Calculations on Au3MnTi4 in P4/mmm with MACE-MPA-0 (machine-learned potential) yield a mean atomic volume of 16.2 Å³ per atom.
Calculations on SnPd5 in C2/m (fixed Au5Sn cell) with r2SCAN yield a mean distance to the closest neighbouring atom of 2.930 Å and a mean distance d_avg of the 12 nearest atoms from the Pd site of 2.967 Å.
With TM, we obtain for Sn3Ag2Au4 in C2/m a calculated band gap E_g of 0.00 eV.
With LDA, we obtain for TiSiC2 in P6_3mc (remark: doubtful) a direction-averaged hole mass m_h (harmonic mean) of 1.547 mₑ.
Calculations on Zn4CdS2Te3 in Cm with HSE06 yield a cell parameter a of 13.88 Å, a b of 4.212 Å, a unit cell dimension c of 10.25 Å, a D_calc of 5.210 g/cm^3, a mean distance to the closest neighbouring atom of 2.461 Å and a lattice angle β of the conventional cell of 119.1 degrees.
With r2SCAN-L, we obtain for Ti2NbZr3Ge4 in Amm2 (-0.8% biaxial strain parallel to (100)) a calculated band gap E_g of 0.00 eV.
Calculations on Ga4Fe in P4/mmm with LDA yield a mean density of states in a window of roughly ±0.4 eV centred on E_F of 0.664 states/eV per atom, a spin polarisation near the Fermi level of -24.08 % and a maximum site-projected spin moment of 1.149 μB.
Calculations on Sr2W3O8 in C2/m (-2.4% biaxial strain in the (010) plane) with r2SCAN yield a longest W–X distance (X = first-shell neighbor) of 2.133 Å and a perpendicular strain ε_⊥ along the (010) normal of 1.901 %.
Calculations on CeIn2 in Cmmm with HSE06 yield a ΔE_f of -0.82 eV per atom.
Calculations on Sn2Ir2SeS in Pc (-1.2% biaxial strain parallel to (010)) with PBEsol yield a mean atomic volume of 19.0 Å³ per atom.
Calculations on Hf2N2O in C2/m (+2% biaxial strain parallel to (001)) with HSE06@PBE yield a calculated direct gap E_g,dir of 3.563 eV.
Calculations on Cd3MgS2Se2 in R3m with PBEsol+D3(BJ) yield a mean atomic volume of 25.4 Å³ per atom.
Calculations on Cu3NiCo in Fmm2 (Fmm2-type ordering) with PET-OMat-S (machine-learned potential) yield a bulk modulus of 160 GPa.
With PBEsol, we obtain for SrCaNI in P63mc a calculated direct gap E_g,dir of 2.161 eV.
Calculations on Ga2AlCu4BS8 in C2 (-1.5% biaxial strain parallel to (001)) with HSE06 yield a cell parameter a of 7.333 Å, a b of 9.978 Å, a unit cell dimension c of 7.563 Å, a D_calc of 4.129 g/cm^3, a mean distance to the closest neighbouring atom of 2.158 Å and a d_min(B–first shell) of 1.949 Å.
With LDA, we obtain for HfSe3 in Cmcm (pressure: 1 GPa) a mean density of states in a window of roughly ±0.2 eV centred on E_F of 0.104 states/eV per atom.
With SevenNet-l3i5 (machine-learned potential), we obtain for BaYbFe4O7 in I-4 a mean atomic volume of 14.4 Å³ per atom.
With HSE06, we obtain for Pd2SnSeS2 in C2/m (remark: doubtful: it relaxed to a cell whose proportions differ from the given one's by over 8%) a ΔE_f of -0.45 eV per atom.
With MACE-MPA-0+D3(BJ) (machine-learned potential), we obtain for N in P-1 (uniaxially strained by -1.5% along [010]) a mean atomic volume of 23.5 Å³ per atom.
With PBEsol, we obtain for CuAl3W10Ti2 in Fmm2 (+3% biaxial strain parallel to (001)) a mean atomic volume of 15.7 Å³ per atom.
With MGGAC, we obtain for SnCaN2 in P4/nmm an energy at which optical absorption first reaches 10 per micrometre of 2.982 eV, a R(589 nm) of 19.30 %, a real part of the complex refractive index at 589 nm of 2.561, an Im(ñ) at 589 nm of 0.111, a real part of the complex refractive index at 193 nm of 2.220 and an Im(ñ) at 193 nm of 1.380.
Calculations on Ag8Si in I4/mmm with PET-OMAD-S (machine-learned potential) yield a lowest zone-center optical phonon frequency (negative if imaginary) of 83.10 1/cm.
Calculations on W3VSe7Te in P3m1 with r2SCAN+rVV10 yield a net magnetic moment μ of 0.08 Bohr magnetons per atom.
With BEEF-vdW, we obtain for Al8Ag2Ni2W3Ru in Fmmm a mean atomic volume of 14.8 Å³ per atom.